Computed values

the oxygen vacancy near the interface between Al2O3 and As-terminated GaAs(001) (1.8 Å into amorphous Al2O3 from interface 1, the upper As-terminated GaAs(001) face against Al2O3, site bonded to 3 Al) was studied in HISS (remark: one site in one model; one charge is only metastable; the glass itself may hold the carrier; the same calculation in HSE06 missed its lab check), where its defect transition level (0/-1) above E_V of GaAs equals 1.68 eV, its defect transition level (0/-2) above E_V of GaAs equals 1.67 eV and its defect transition level (-1/-2) above E_V of GaAs equals 1.67 eV.
Within DFT-r2SCAN, the arsenic vacancy near the interface between HfO2 and Ga-terminated GaAs(001) (7.6 Å deep in GaAs, measured from interface 1 (upper cation-terminated (001) face of GaAs against HfO2), 4 Ga neighbours) (remark: one site in one model; the same calculation in HSE06 missed its lab check) is found to have a defect transition level (+1/-1) above E_V of GaAs of 0.38 eV.